Task: estimate the AM05 result for monoclinic LaK₂SbTe₃S (space group Pm).
Answer: hole mass (harmonic mean over directions) 1.044 m_e

Task: estimate the LDA result for hexagonal Kr (space group P6₃/mmc) (pressure: 1 GPa).
Answer: hole mass (harmonic mean over directions) 1.276 m_e

Q: What does PBEsol give for monoclinic CuAuK₂Te₂ (space group C2/m)?
A: The hole mass (harmonic mean over directions) is 0.308 m_e.

Task: estimate the r2SCAN result for trigonal Bi₂CN₂O₂ (space group P-3m1).
Answer: hole mass (harmonic mean over directions) 0.994 m_e and median energy of the optical transitions 5.786 eV

Task: estimate the r²SCAN+D3(BJ) result for monoclinic Ge₂H₄O₂SSe (space group Pc) (pressure: 3 GPa).
Answer: hole mass (harmonic mean over directions) 1.043 m_e

Task: estimate the rSCAN result for trigonal Mo₂W₂Se₃Te₅ (space group P3m1) ((0001)-plane biaxial strain: -4.5%).
Answer: hole mass (harmonic mean over directions) 0.557 m_e

Q: What does mBJ give for SrPbIn2Al2Te8 (space group P422)?
A: The hole mass (harmonic mean over directions) is 0.696 m_e.

Q: What does r²SCAN+D3(BJ) give for SiO2 (space group P21) (remark: doubtful)?
A: The hole mass (harmonic mean over directions) is 2.553 m_e.

Q: What does r²SCAN+D3(BJ) give for tetragonal CS₂ (space group P4₂/mnm) ((001)-plane biaxial strain: +2.25%) (remark: doubtful)?
A: The hole mass (harmonic mean over directions) is 1.555 m_e.

Q: What does optPBE-vdW give for monoclinic ZnN₆ (space group C2) (ε_biax = -3% in the (001) plane, all other strains zero)?
A: The hole mass (harmonic mean over directions) is 1.727 m_e.

Task: estimate the vdW-DF-C09 result for cubic CsH (space group Pm-3m).
Answer: hole mass (harmonic mean over directions) 0.422 m_e

Task: estimate the sX-LDA result for Na2H2Te (space group C2/c) (remark: doubtful).
Answer: hole mass (harmonic mean over directions) 1.288 m_e

Task: estimate the r²SCAN+rVV10 result for Bi2Te3 (space group C2).
Answer: hole mass (harmonic mean over directions) 0.321 m_e
When Bi2Te3 (R-3m) is measured, the hole mass is 0.21 m_e (300 K).

Task: estimate the r2SCAN result for monoclinic InScY₂N₄ (space group C2).
Answer: hole mass (harmonic mean over directions) 0.418 m_e and energy relative to the Pmmm order -17.13 meV/atom

Q: What does r²SCAN+SOC give for hexagonal ScB₂N₃ (space group P6₃/m) (at the lattice parameters of AlB₂N₃)?
A: The hole mass (harmonic mean over directions) is 1.745 m_e.

Q: What does MS0 give for rhombohedral AlGaIn₅N₇ (space group R3m) (uniaxially strained by -1% along [0001]) (remark: doubtful)?
A: The hole mass (harmonic mean over directions) is 0.646 m_e.